Calculated properties

| formula | space group | system | method | remark | typical Rh–Rh nearest-neighbor distance [Å] | typical nearest-neighbor distance from Rh to Si [Å] | typical Si–Si nearest-neighbor distance [Å] |
|---|---|---|---|---|---|---|---|
| rhodium monosilicide (RhSi) | Pnma | random substitution of rhodium by silicon, Rh-site fraction 6%, overall site fraction 3.0/100 | GGA-PBEsol | a cell changed shape, which a film might not allow | 2.81 | 2.38 | 2.66 |